With rev-vdW-DF2, we obtain for a Zn_Au center (site 2 of 2) in Au4 Sc5 Zr1 in P4/mmm (substituted fraction x = 1/16) (remark: doubtful: it includes the strain energy of another functional's geometry) a ΔE_sub of 0.9 eV.
Calculations on a Zn_Al center in Al1 Au2 Pd2 in I4/mmm (substituted fraction x = 1/5) with HSE yield a ΔE_sub of 0.9 eV.
Calculations on a Pt_Mg center in ilmenite-type magnesium metagermanate in R3̄ (substituted fraction x = 1/8) with WC (remark: doubtful: it includes the strain energy of another functional's geometry) yield a ΔE_sub of 7.8 eV.
Calculations on P substituting for S (site 2 of 2) in BaLaMn2S5 in P4/mmm (1 in 20) with HSE (remark: not the ground state; doubtful: it includes the strain energy of another functional's geometry) yield a ΔE_sub of 2.2 eV.
With AM05, we obtain for Te substituting for S (next to 3 Cd and 3 Pb) in Pb2CdS3 in P-3m1 (1 in 27) (remark: doubtful: it includes the strain energy of another functional's geometry) a ΔE_sub of 0.6 eV.
Calculations on an Ir_Cu center in stannite copper zinc germanium selenide in I4̄2m (substituted fraction x = 1/8) with r²SCAN yield a ΔE_sub of 2.5 eV.
With SCAN+rVV10, we obtain for Te substituting for Se in PbSe2 in Pa-3 (1 in 16) (remark: doubtful: it includes the strain energy of another functional's geometry) a ΔE_sub of 0.2 eV.
Calculations on N substituting for C in Ti2CO in I41/amd (1 in 8) with HSE yield a ΔE_sub of -1.2 eV.
With GGA-PBEsol, we obtain for an Al_Si center (site 1 of 4) in C1 Ge1 Si2 in Pmc2₁ (substituted fraction x = 1/16) a ΔE_sub of -0.7 eV.
With BLYP, we obtain for an Ag_Rh center (next to 12 Nb and 2 Rh) in Nb13 Rh3 in Amm2 (substituted fraction x = 1/6) (remark: doubtful: it includes the strain energy of another functional's geometry) a ΔE_sub of 1.7 eV.
With HSE, we obtain for an In_Pd center (site 1 of 3) in Ca2 Ge3 Pd4 Zn1 in P4̄m2 (substituted fraction x = 1/16) a ΔE_sub of 1.3 eV.
Calculations on an In_Cd center in Cd1 Hg3 Se4 in I4̄2m (substituted fraction x = 1/4) with r²SCAN+SOC (remark: doubtful: it includes the strain energy of another functional's geometry) yield a ΔE_sub of 0.3 eV.
With GGA-PBEsol, we obtain for a S_Se center (next to 1 Cu and 2 In) in Al1 Cu1 In4 Se8 in P4̄2m (substituted fraction x = 1/16) a ΔE_sub of -0.1 eV.
Calculations on a Nb_Ti center in TiCl₂ (titanium dichloride) in Fmm2 (substituted fraction x = 1/12) with r²SCAN+D3(BJ) yield a ΔE_sub of 2.1 eV.
Calculations on an As_Ge center (site 1 of 2) in Ge3 Si5 in I4̄2m (substituted fraction x = 1/24) with PET-MAD-S 1.6 (machine-learned potential) yield a ΔE_sub of 0.2 eV.
Calculations on an As_P center in Ga2 P1 Sb1 in I4̄2d (substituted fraction x = 1/10) with GGA-PBEsol yield a ΔE_sub of 0.1 eV.
With HSE, we obtain for Si substituting for Al in AlTaC2 in P3m1 (1 in 9) (remark: doubtful: it includes the strain energy of another functional's geometry) a ΔE_sub of 0.4 eV.
With AM05, we obtain for an In_Cd center (site 1 of 3) in Cd3 Hg5 Se8 in Pm (substituted fraction x = 1/6) (remark: doubtful: it includes the strain energy of another functional's geometry) a ΔE_sub of 0.3 eV.
With r²SCAN, we obtain for Ga substituting for Mo in β-MoB2 in R-3m (1 in 8) a ΔE_sub of 3.3 eV.
Calculations on Hf substituting for W in TaWMoP3 in R3 (1 in 4) with MACE-MPA-0 (machine-learned potential) yield a ΔE_sub of -1.7 eV.
Calculations on a Mn_Ga center (3-fold site) in FeGa₃ (iron trigallide) in P4₂/mnm (substituted fraction x = 1/24) with PET-OMat-S (machine-learned potential) yield a ΔE_sub of 1.3 eV.
Calculations on a Mg_In center in Bi1 In1 Sn1 in F4̄3m (substituted fraction x = 1/8) with r²SCAN yield a ΔE_sub of 0.0 eV.
Calculations on a Si_Bi center in Al2 Bi2 O7 Sr1 in R32 (substituted fraction x = 1/8) with GGA-PBEsol yield a ΔE_sub of -2.4 eV.
With r²SCAN+rVV10, we obtain for an As_P center (site 3 of 3) in Al4 N1 P3 in R3m (substituted fraction x = 1/12) a ΔE_sub of 0.5 eV.